DFT results

With r²SCAN, we obtain for a Zn atom (bonded to 4 O and 1 H; to 4 O without the defect; 1.94 Å from the defect) at interstitial H (charge -1; as H on metal; nearest metals Zn at 1.7 Å, Zn at 1.9 Å, In at 2.3 Å, Ga at 2.4 Å and Zn at 3.1 Å) in a-InGaZnO (In:Ga:Zn = 5:1:3) (remark: not checked against measurements; a learned potential made the glass; usually not the lowest form at this charge; without the cell's charged background, about 0.2 eV higher per unit of positive charge; with the core hole its sign may differ) an initial-state Zn 1s core-level binding energy shift relative to the Zn average in the defect-free film of 0.12 eV and an initial-state Zn 1s core-level shift (CLS) from the same atom's binding energy in the pristine structure of -0.09 eV. With r²SCAN, we obtain for a Zn atom (neighbours O at 1.92, 2.00 and 2.12 Å; H at 1.63 Å; nearest metal Ga at 2.93 Å; 1.64 Å from the defect) at an O vacancy with one H 3.8 Å away (charge -1; as H on metal; the missing O was bonded to 1 In, 1 Ga and 2 Zn; the metals nearest to the vacant site are Zn at 1.6 Å, In at 1.6 Å, Zn at 2.1 Å, Zn at 2.4 Å and Ga at 2.9 Å) in amorphous In-Ga-Zn oxide (In:Ga:Zn = 1:1:4) (remark: not checked against measurements; a learned potential made the glass; it may ionize in a larger cell; metals trap two of the electrons, and in HSE06 such forms are almost never as stable as charge +1; without the cell's charged background, about 0.2 eV higher per unit of positive charge; with the core hole its sign may differ) an initial-state Zn 1s core-level binding energy shift relative to the Zn average in the defect-free film of 0.83 eV and an initial-state Zn 1s core-level shift (CLS) from the same atom's binding energy in the pristine structure of 0.63 eV. With r²SCAN, we obtain for a Zn atom (bonded to 4 O; 2.43 Å from the defect) at interstitial H (charge +1; as a hydroxyl; nearest metals Zn at 2.4 Å, In at 2.5 Å, Zn at 2.7 Å, In at 2.7 Å and Ga at 3.0 Å) in a-InGaZnO (In:Ga:Zn = 2:1:3) (remark: not checked against measurements; a learned potential made the glass; includes a lasting rearrangement of the glass; without the cell's charged background, about 0.2 eV higher per unit of positive charge; with the core hole its sign may differ) an initial-state Zn 1s core-level binding energy shift relative to the Zn average in the defect-free film of 0.01 eV and an initial-state Zn 1s core-level shift (CLS) from the same atom's binding energy in the pristine structure of 0.08 eV. Calculations on a Zn atom (bonded to 4 O; 2.90 Å from the defect) (the lower in shift of 2 such) at interstitial H (charge -1; as H on metal; nearest metals Zn at 1.7 Å, Zn at 1.8 Å, Zn at 2.9 Å, Zn at 2.9 Å and In at 3.1 Å) in amorphous In-Ga-Zn oxide (In:Ga:Zn = 5:1:6) with r²SCAN (remark: not checked against measurements; a learned potential made the glass; usually not the lowest form at this charge; without the cell's charged background, about 0.2 eV higher per unit of positive charge; with the core hole its sign may differ) yield an initial-state Zn 1s core-level binding energy shift relative to the Zn average in the defect-free film of -0.14 eV and an initial-state Zn 1s core-level shift (CLS) from the same atom's binding energy in the pristine structure of 0.09 eV. With r²SCAN, we obtain for a Zn atom (bonded to 5 O; 3.81 Å from the defect) at an O vacancy with one H 2.2 Å away (charge -1; as H on metal; the missing O was bonded to 4 Zn; the metals nearest to the vacant site are Zn at 1.6 Å, Zn at 1.6 Å, Zn at 1.9 Å, Zn at 2.3 Å and Zn at 3.4 Å) in amorphous In-Zn oxide (In:Zn = 1:5) (remark: not checked against measurements; a learned potential made the glass; it may ionize in a larger cell; metals trap two of the electrons, and in HSE06 such forms are almost never as stable as charge +1; without the cell's charged background, about 0.2 eV higher per unit of positive charge; with the core hole its sign may differ) an initial-state Zn 1s core-level binding energy shift relative to the Zn average in the defect-free film of -0.55 eV and an initial-state Zn 1s core-level shift (CLS) from the same atom's binding energy in the pristine structure of -0.04 eV. Calculations on a Zn atom (bonded to 4 O; 2.91 Å from the defect) at interstitial H (charge -1; as a hydroxyl; nearest metals Ga at 2.4 Å, In at 2.5 Å, Ga at 2.7 Å, Zn at 2.7 Å and In at 2.7 Å) in a-InGaZnO (In:Ga:Zn = 2:1:1) with r²SCAN (remark: not checked against measurements; a learned potential made the glass; metals trap two of the electrons, and in HSE06 such forms are almost never as stable as charge +1; includes a lasting rearrangement of the glass; without the cell's charged background, about 0.2 eV higher per unit of positive charge; with the core hole its sign may differ) yield an initial-state Zn 1s core-level binding energy shift relative to the Zn average in the defect-free film of -0.09 eV and an initial-state Zn 1s core-level shift (CLS) from the same atom's binding energy in the pristine structure of 0.07 eV. Calculations on a Zn atom (with a share of the trapped electrons; neighbours O at 1.95, 1.99 and 2.04 Å; nearest metal Zn at 2.41 Å; 1.83 Å from the defect) at an O vacancy holding one H (charge -1; as H on metal; the missing O was bonded to 4 Zn; nearest metals Zn at 1.6 Å, Zn at 1.8 Å, Zn at 1.8 Å, Zn at 2.5 Å and Zn at 3.4 Å) in amorphous oxide of Ga and Zn in the atomic ratio 1:5 with r²SCAN (remark: not checked against measurements; a learned potential made the glass; metals trap two of the electrons, and in HSE06 such forms are almost never as stable as charge +1; without the cell's charged background, about 0.2 eV higher per unit of positive charge; with the core hole its sign may differ) yield an initial-state Zn 1s core-level binding energy shift relative to the Zn average in the defect-free film of 0.53 eV and an initial-state Zn 1s core-level shift (CLS) from the same atom's binding energy in the pristine structure of 0.70 eV. Calculations on a Zn atom (bonded to 4 O; 3.49 Å from the defect) at an O vacancy holding two H (charge 0; as two H on metals; the missing O was bonded to 3 Ga; nearest metals Ga at 1.8 Å, Ga at 2.1 Å, Ga at 2.2 Å, Zn at 3.4 Å and Ga at 3.5 Å) in amorphous oxide of Ga and Zn in the atomic ratio 2:1 with r²SCAN (remark: not checked against measurements; a learned potential made the glass; with the core hole its sign may differ) yield an initial-state Zn 1s core-level binding energy shift relative to the Zn average in the defect-free film of -0.22 eV and an initial-state Zn 1s core-level shift (CLS) from the same atom's binding energy in the pristine structure of -0.01 eV. Calculations on a Zn atom (bonded to 4 O; 2.86 Å from the defect) at an O vacancy (charge +2; the missing O was bonded to 1 Ga and 2 Zn; nearest metals Zn at 2.3 Å, Zn at 2.4 Å, Zn at 2.9 Å, Ga at 3.0 Å and Ga at 3.1 Å) in a-InGaZnO (In:Ga:Zn = 1:3:6) with r²SCAN (remark: not checked against measurements; a learned potential made the glass; includes a lasting rearrangement of the glass; without the cell's charged background, about 0.2 eV higher per unit of positive charge; with the core hole its sign may differ) yield an initial-state Zn 1s core-level binding energy shift relative to the Zn average in the defect-free film of -0.07 eV and an initial-state Zn 1s core-level shift (CLS) from the same atom's binding energy in the pristine structure of 0.22 eV. With r²SCAN, we obtain for a Zn atom (bonded to 3 O and 1 H; to 4 O without the defect; 1.90 Å from the defect) at an O vacancy holding one H (charge -1; as H on metal; the missing O was bonded to 2 Ga and 2 Zn; nearest metals Ga at 1.1 Å, Ga at 1.7 Å, Zn at 2.3 Å, Zn at 2.4 Å and Zn at 3.5 Å) in amorphous oxide of Ga and Zn in the atomic ratio 1:1 (remark: not checked against measurements; a learned potential made the glass; metals trap two of the electrons; without the cell's charged background, about 0.2 eV higher per unit of positive charge; with the core hole its sign may differ) an initial-state Zn 1s core-level binding energy shift relative to the Zn average in the defect-free film of 0.66 eV and an initial-state Zn 1s core-level shift (CLS) from the same atom's binding energy in the pristine structure of 0.42 eV. With r²SCAN, we obtain for a Zn atom (bonded to 5 O; 3.37 Å from the defect) at interstitial H (charge +1; as a hydroxyl; nearest metals Zn at 2.5 Å, In at 2.6 Å, In at 2.6 Å, In at 3.3 Å and Zn at 3.4 Å) in a-InGaZnO (In:Ga:Zn = 4:1:1) (remark: not checked against measurements; a learned potential made the glass; without the cell's charged background, about 0.2 eV higher per unit of positive charge; with the core hole its sign may differ) an initial-state Zn 1s core-level binding energy shift relative to the Zn average in the defect-free film of -0.34 eV and an initial-state Zn 1s core-level shift (CLS) from the same atom's binding energy in the pristine structure of -0.01 eV. With r²SCAN, we obtain for a Zn atom (bonded to 4 O; to 5 O without the defect; 3.97 Å from the defect) at interstitial H (charge -1; as H on metal; nearest metals In at 1.8 Å, Zn at 1.9 Å, Zn at 2.1 Å, In at 2.9 Å and In at 2.9 Å) in amorphous In-Zn oxide (In:Zn = 1:2) (remark: not checked against measurements; a learned potential made the glass; usually not the lowest form at this charge; without the cell's charged background, about 0.2 eV higher per unit of positive charge; with the core hole its sign may differ) an initial-state Zn 1s core-level binding energy shift relative to the Zn average in the defect-free film of 0.32 eV and an initial-state Zn 1s core-level shift (CLS) from the same atom's binding energy in the pristine structure of 0.01 eV. With r²SCAN, we obtain for a Zn atom (bonded to 4 O; 3.49 Å from the defect) at interstitial H (charge +1; as a hydroxyl; nearest metals Zn at 2.4 Å, In at 2.6 Å, In at 2.8 Å, In at 2.8 Å and In at 3.4 Å) in amorphous oxide of In and Zn in the atomic ratio 2:1 (remark: not checked against measurements; a learned potential made the glass; includes a lasting rearrangement of the glass; without the cell's charged background, about 0.2 eV higher per unit of positive charge; with the core hole its sign may differ) an initial-state Zn 1s core-level binding energy shift relative to the Zn average in the defect-free film of 0.07 eV and an initial-state Zn 1s core-level shift (CLS) from the same atom's binding energy in the pristine structure of -0.05 eV. With r²SCAN, we obtain for a Zn atom (bonded to 4 O; 2.69 Å from the defect) at an O vacancy (charge +2; the missing O was bonded to 1 In, 1 Ga and 1 Zn; nearest metals In at 2.2 Å, Ga at 2.5 Å, Zn at 2.7 Å, Zn at 2.7 Å and In at 3.5 Å) in a-InGaZnO (In:Ga:Zn = 3:2:1) (remark: not checked against measurements; a learned potential made the glass; without the cell's charged background, about 0.2 eV higher per unit of positive charge; with the core hole its sign may differ) an initial-state Zn 1s core-level binding energy shift relative to the Zn average in the defect-free film of -0.01 eV and an initial-state Zn 1s core-level shift (CLS) from the same atom's binding energy in the pristine structure of 0.14 eV. Calculations on a Zn atom (bonded to 4 O; 3.18 Å from the defect) at an O vacancy holding one H (charge -1; as H on metal; the missing O was bonded to 1 Ga and 2 Zn; nearest metals Zn at 1.3 Å, Zn at 2.0 Å, Ga at 2.7 Å, Ga at 3.2 Å and Ga at 3.4 Å) in amorphous oxide of Ga and Zn in the atomic ratio 1:2 with r²SCAN (remark: not checked against measurements; a learned potential made the glass; metals trap two of the electrons, and in HSE06 such forms are almost never as stable as charge +1; without the cell's charged background, about 0.2 eV higher per unit of positive charge; with the core hole its sign may differ) yield an initial-state Zn 1s core-level binding energy shift relative to the Zn average in the defect-free film of -0.07 eV and an initial-state Zn 1s core-level shift (CLS) from the same atom's binding energy in the pristine structure of -0.04 eV. With r²SCAN, we obtain for a Zn atom (bonded to 4 O; 3.23 Å from the defect) at an O vacancy with one H 3.4 Å away (charge -1; as H on metal; the missing O was bonded to 1 Ga and 3 Zn; the metals nearest to the vacant site are Zn at 1.5 Å, Ga at 1.6 Å, Zn at 2.8 Å, Zn at 3.3 Å and Zn at 3.4 Å) in amorphous In-Ga-Zn oxide (In:Ga:Zn = 1:1:2) (remark: not checked against measurements; a learned potential made the glass; metals trap two of the electrons, and in HSE06 such forms are almost never as stable as charge +1; without the cell's charged background, about 0.2 eV higher per unit of positive charge; with the core hole its sign may differ) an initial-state Zn 1s core-level binding energy shift relative to the Zn average in the defect-free film of -0.08 eV and an initial-state Zn 1s core-level shift (CLS) from the same atom's binding energy in the pristine structure of 0.04 eV. Calculations on a Zn atom (neighbours O at 1.94, 1.94, 1.96 and 2.17 Å; nearest metal In at 2.97 Å; 2.18 Å from the defect) at an O vacancy (charge +2; the missing O was bonded to 2 In and 2 Zn; nearest metals Zn at 2.2 Å, In at 2.3 Å, In at 2.5 Å, Zn at 2.5 Å and In at 3.4 Å) in a-InGaZnO (In:Ga:Zn = 10:1:1) with r²SCAN (remark: not checked against measurements; a learned potential made the glass; without the cell's charged background, about 0.2 eV higher per unit of positive charge; with the core hole its sign may differ) yield an initial-state Zn 1s core-level binding energy shift relative to the Zn average in the defect-free film of 0.48 eV and an initial-state Zn 1s core-level shift (CLS) from the same atom's binding energy in the pristine structure of 0.43 eV. With r²SCAN, we obtain for a Zn atom (with a share of the trapped electrons; neighbours O at 1.93, 1.98 and 2.05 Å; nearest metal In at 2.56 Å; 2.19 Å from the defect) at an O vacancy holding one H (charge -1; as H on metal; the missing O was bonded to 2 In, 1 Ga and 1 Zn; nearest metals Ga at 2.1 Å, In at 2.2 Å, Zn at 2.2 Å, In at 2.4 Å and Zn at 3.2 Å) in a-InGaZnO (In:Ga:Zn = 1:3:2) (remark: not checked against measurements; a learned potential made the glass; it may ionize in a larger cell; metals trap two of the electrons, and in HSE06 such forms are almost never as stable as charge +1; without the cell's charged background, about 0.2 eV higher per unit of positive charge; with the core hole its sign may differ) an initial-state Zn 1s core-level binding energy shift relative to the Zn average in the defect-free film of 0.15 eV and an initial-state Zn 1s core-level shift (CLS) from the same atom's binding energy in the pristine structure of 0.01 eV. Calculations on a Zn atom (bonded to 4 O and 1 H; to 4 O without the defect; 1.74 Å from the defect) at an O vacancy holding two H (charge +2; as one H on metal and a hydroxyl; the missing O was bonded to 3 In and 1 Zn; nearest metals Zn at 1.7 Å, In at 2.0 Å, In at 2.6 Å, In at 3.0 Å and In at 3.6 Å) in amorphous oxide of In and Zn in the atomic ratio 1:3 with r²SCAN (remark: not checked against measurements; a learned potential made the glass; without the cell's charged background, about 0.2 eV higher per unit of positive charge; with the core hole its sign may differ) yield an initial-state Zn 1s core-level binding energy shift relative to the Zn average in the defect-free film of 0.49 eV and an initial-state Zn 1s core-level shift (CLS) from the same atom's binding energy in the pristine structure of 0.29 eV. Calculations on a Zn atom (bonded to 4 O; 3.91 Å from the defect) at an O vacancy holding one H (charge -1; as H on metal; the missing O was bonded to 1 In, 1 Ga and 2 Zn; nearest metals Ga at 1.7 Å, Zn at 1.9 Å, In at 2.1 Å, Zn at 2.2 Å and Zn at 3.4 Å) in melt-quenched amorphous InGaZnO₄ (quench rate 270 K/ps) with r²SCAN (remark: not checked against measurements; a learned potential made the glass; metals trap two of the electrons, and in HSE06 such forms are almost never as stable as charge +1; without the cell's charged background, about 0.2 eV higher per unit of positive charge; with the core hole its sign may differ) yield an initial-state Zn 1s core-level binding energy shift relative to the Zn average in the defect-free film of 0.55 eV and an initial-state Zn 1s core-level shift (CLS) from the same atom's binding energy in the pristine structure of 0.05 eV. Calculations on a Zn atom (bonded to 4 O; 3.75 Å from the defect) at interstitial H (charge -1; as H on metal; nearest metals Zn at 1.7 Å, Zn at 1.8 Å, Zn at 2.8 Å, Zn at 3.1 Å and In at 3.5 Å) in amorphous oxide of In and Zn in the atomic ratio 1:1 with r²SCAN (remark: not checked against measurements; a learned potential made the glass; usually not the lowest form at this charge; without the cell's charged background, about 0.2 eV higher per unit of positive charge; with the core hole its sign may differ) yield an initial-state Zn 1s core-level binding energy shift relative to the Zn average in the defect-free film of -0.07 eV and an initial-state Zn 1s core-level shift (CLS) from the same atom's binding energy in the pristine structure of 0.04 eV. With r²SCAN, we obtain for a Zn atom (bonded to 5 O; to 4 O without the defect; 2.56 Å from the defect) at interstitial H (charge -1; as a hydroxyl; nearest metals Zn at 2.6 Å, In at 2.9 Å, In at 2.9 Å, Ga at 3.0 Å and In at 3.1 Å) in amorphous In-Ga-Zn oxide (In:Ga:Zn = 3:1:1) (remark: not checked against measurements; a learned potential made the glass; it may ionize in a larger cell; metals trap two of the electrons, and in HSE06 such forms are almost never as stable as charge +1; without the cell's charged background, about 0.2 eV higher per unit of positive charge; with the core hole its sign may differ) an initial-state Zn 1s core-level binding energy shift relative to the Zn average in the defect-free film of -0.29 eV and an initial-state Zn 1s core-level shift (CLS) from the same atom's binding energy in the pristine structure of -0.43 eV.